[WC] K2TaNbO6 [No. 123]: V/N = 12.7 Å3/atom